Calculated properties

tetragonal Ba₂Cu₂Mg in P4/mbm, no. 127, neutral missing Cu atom, 40-atom supercell by r²SCAN (remark: doubtful: the cells may differ in a second way, such as a distortion that only some of them made, so their differences needn't come from the stated change) -> mean radial shift ⟨Δr⟩ of the defect's first neighbours (negative if inward) 0.437 Å, largest displacement of a host atom 0.437 Å
tetragonal AlTi in I4₁/amd, no. 141, (0 0 1) facet, 6.6 Å thick film by PBEsol+DMFT -> largest persistent d-electron local moment in the paramagnet 0.494 Bohr magnetons, maximum short-time (τ = 0) d-shell moment 1.737 Bohr magnetons, mass enhancement factor 1.340
rhombohedral Cd₂MgSe₅Zn₂ in R3m, no. 160, (112̄0) facet, 8.3 Å thick film by optPBE-vdW (remark: doubtful: it includes the strain energy of another functional's geometry) -> γ_surf 0.41 J/m2
monoclinic Au₃La₃Ni₃SbSn₅ in P2, no. 3, distant pair by HSE06 -> near-Fermi-level density of states (DOS, window half-width ≈ 0.4 eV) 0.327 states/eV per atom
orthorhombic AgCu₄Ti₃ in Pmm2, no. 25, neutral missing Ti atom (next to 8 Cu and 4 Ti), relative to the pure elements, supercell of 32 atoms by N12 (remark: doubtful: it includes the strain energy of another functional's geometry) -> defect formation enthalpy ΔHf 1.89 eV
hexagonal FeGa₂Zr₆ in P6̄2m, no. 189, neutral missing Ga atom, 27-atom supercell by PBEsol+DMFT -> largest persistent d-electron local moment in the paramagnet 0.194 Bohr magnetons, maximum short-time (τ = 0) d-shell moment 1.776 Bohr magnetons
tetragonal HgKNaTe₂ in I4̄m2, no. 119, Rb at the K position, substitution level 1/9 by HSE06 -> calculated max. energy gap near EF 0.961 eV, calculated energy gap between occupied and unoccupied states 0.961 eV
ZrTiIr2Co2Zn2 in P-4m2 by r²SCAN+SOC (remark: doubtful: the average over energy may be far from the value at the Fermi level itself, and can even change the other way) -> near-Fermi-level density of states (DOS, window half-width ≈ 0.4 eV) 0.328 states/eV per atom
Mg3ZnO4 in Imm2 by RS-DDH -> calculated max. energy gap near EF 5.529 eV, calculated energy gap between occupied and unoccupied states 5.529 eV
tetragonal HfPd₆Sc in P4/mmm, no. 123, Co at the Pd position (next to 8 Pd and 4 Sc), substitution level 1/24 by PBEsol (remark: doubtful) -> near-Fermi-level density of states (DOS, window half-width ≈ 0.4 eV) 0.383 states/eV per atom
tetragonal Cu₂GdGe₂ in I4/mmm, no. 139, (1 0 0) facet, 8.1 Å thick film by PBEsol -> calculated band gap 0.00 eV
NiPdTaTe₃, neutral missing Ta atom in a sheet, 36-atom supercell by vdW-DF-cx -> workfunction 4.70 eV
monoclinic Cu₆NiPt in C2/m, no. 12 by MACE-MPA-0 (machine-learned potential) (remark: without LO-TO splitting) -> top zone-centre optical mode 230 cm-1
chalcopyrite Ga₀.₅Al₀.₅As in I4̄2d, no. 122, (1 1 0) facet, 14.0 Å thick film by PET-OMat-S+D3(BJ) (machine-learned potential) -> γ_surf 0.89 J/m2
orthorhombic BiSc₅ in Cmmm, no. 65, (1 0 0) facet, 6.7 Å thick film by r²SCAN -> near-Fermi-level density of states (DOS, window half-width ≈ 0.2 eV) 1.661 states/eV per atom
monoclinic STeW in Cm, no. 8, neutral missing S atom (site 3 of 4), relative to the pure elements, supercell of 24 atoms by BEEF-vdW (remark: doubtful: it includes the strain energy of another functional's geometry) -> defect formation enthalpy ΔHf 3.03 eV